Simulation summary

RbTl<sub>3</sub>U<sub>2</sub>Se<sub>6</sub> (C2/m) | r²SCAN+rVV10 | energy of formation: -1.13 eV/atom
HfNi<sub>9</sub>Sn<sub>2</sub> (P4/mmm) | r2SCAN | energy of formation: -0.25 eV/atom